TaGaOBr₂Cl₂ (P1, triclinic)
functional: SevenNet-l3i5 (machine-learned potential)
remark: doubtful: it includes the strain energy of another functional's geometry
energy of mixing from TaGaOCl4 and TaGaOBr4 in the C2 structure: -2.946 meV/atom

Ta₂Ga₂O₂BrCl₇ (P1, triclinic)
functional: SevenNet-l3i5 (machine-learned potential)
remark: doubtful: it includes the strain energy of another functional's geometry
energy of mixing from TaGaOCl4 and TaGaOBr4 in the C2 structure: -3.921 meV/atom